Computed values

DFT-PBEsol run on LiI in Fm-3m, No. 225 finished: theoretical VBM–CBM gap = 4.32 eV [experiment: band gap = 6.1 eV (rock salt, mostly low-temperature values)]
PBE+D3 run on InP finished: direction-averaged hole mass m_h (harmonic mean) = 0.119 m_0 [experiment: hole mass = 0.64 m_e]
PET-OMAD-S (machine-learned potential) run on C14 Laves phase Mg2Ba (remark: without LO-TO splitting) finished: highest Γ-point phonon frequency = 213 1/cm
GW (G0W0 from LDA) run on Si finished: theoretical VBM–CBM gap = 1.16 eV [experiment: band gap = 1.12 eV (cubic, 298 K)]